DFT results

Compound; Space group; System; Method; Remark; Result; expt.
Au2SnU; R-3m, #166; -; HSE06; -; magnetic moment 0.00 μB per atom; -
Y6ScInN8; P2/m; -; PET-OMAD-S (machine-learned potential); -; enthalpy of formation -1.63 eV/atom; -
FeSbSe; P2_1/c, #14; -; PBEsol; -; theoretical min. direct gap 0.612 eV; -
CoReAs2; P63/mmc; -; HSE12s; doubtful: it relaxed to a cell whose proportions differ from the given one's by over 8%; frequency of the lowest Γ-point optical mode (negative values denote imaginary frequencies) 83.73 cm⁻¹; -
Hf3ZrO8; P-4m2; -; PBEsol; -; "a 3.561 Å; cell length c 10.29 Å; ρ 9.611 g cm⁻³; average nearest-neighbor distance ⟨d_NN⟩ 2.062 Å; smallest first-neighbour distance of zirconium 2.070 Å; longest Zr–X distance (X = first-shell neighbor) 2.070 Å"; -
Ge2RuTl3Y3; P-62m, #189; -; PBEsol; -; volume 22.1 A^3/atom; -
Cl4FFeK2; P4/mmm, #123; -; PBEsol+DMFT; not the ground state; "max. long-lived d moment (PM state) 4.769 μ_B; largest equal-time local magnetic moment of any d shell 4.790 μ_B"; -
MgNbCo4Ga2; P4/mmm; -; r2SCAN; -; magnetic moment 0.20 μB per atom; -
Co2Sc4Sn5; C2/m, #12; -; PBEsol; -; frequency of the lowest Γ-point optical mode (negative values denote imaginary frequencies) 47.71 cm⁻¹; -
Pt5Sn2; P4/mmm, #123; -; PET-OMat-S (machine-learned potential); -; "modulus of rigidity (Hill average) 55.96 GPa; isotropic Young's modulus in the Voigt–Reuss–Hill (VRH) scheme 151.3 GPa; elastic stiffness c11 223.4 GPa; elastic stiffness c12 144.9 GPa; elastic stiffness c13 143.0 GPa; elastic stiffness c33 220.5 GPa"; -
Cd2SeTe; P4/nmm, #129; -; rev-vdW-DF2; -; enthalpy of formation -0.36 eV/atom; -
C6H16ClN; P31c, #159; at 2 GPa; CHGNet 0.3.0+D3(BJ) (machine-learned potential); -; frequency of the lowest Γ-point optical mode (negative values denote imaginary frequencies) 43.75 cm⁻¹; -
Ag3Mo4O12; Im-3, #204; -; HSE06; doubtful: it includes the strain energy of another functional's geometry; enthalpy of formation -1.46 eV/atom; -
AgNi3SbSn2; Cm, #8; (100) biaxial strain, ε = -1.5%; HISS; -; "average DOS within approximately ±0.2 eV of the Fermi level 0.286 states/eV per atom; strain energy per atom 3.998 meV/atom; direction-averaged in-plane stress σ_ip (positive for tension) -2.405 GPa"; -
post-aragonite BaCO3; -; -; HSE06; -; "a 5.284 Å; length of lattice vector b 5.512 Å; cell length c 4.625 Å; ρ 4.864 g cm⁻³; average nearest-neighbor distance ⟨d_NN⟩ 1.588 Å"; BaCO3 (Pnma): density 4.3 g/cm³ (288 K)
As4Ir3La2Mn; P-4m2, #115; -; HSE06; -; theoretical bandgap energy 0.00 eV; -